When cubic TiCu5 (space group F-43m, No. 216) is calculated with hybrid DFT (HSE06), the density of states within about 0.2 eV of the Fermi energy is 0.498 states/eV per atom.
When monoclinic CsTlIn2Br4 (space group P2/m, No. 10) is calculated with PET-OMat-S (machine-learned potential), the bulk modulus B_0 is 15 GPa.